Calculations on Tl-doped 4H-SiC (P6₃mc, 1.56% of C sites substituted, 7.6×10²⁰ cm⁻³) (neutral dopant in a periodic supercell, hexagonal site with 4 Si neighbors, undoped r2SCAN lattice parameters, 3m site symmetry, without SOC) with LAK on r2SCAN geometries (remark: not checked against measurements; another form is close in energy, and other methods may prefer it) yield a calculated band-centre energy of the second-lowest minority-spin gap-state band, referenced to the VBM of 1.97 eV, a calculated band bottom of the second-lowest minority spin impurity band in the band gap above the valence band maximum of 1.70 eV, a calculated top of the second-lowest minority-spin impurity band in the gap above the valence band edge of 2.19 eV, a band filling of the second-lowest minority-channel impurity band inside the gap of 50 %, a fraction on Tl of the second-lowest minority-spin impurity band in the band gap of 32 % and a fraction of the second-lowest minority-spin in-gap impurity band localized on the neighbors of Tl of 27 %.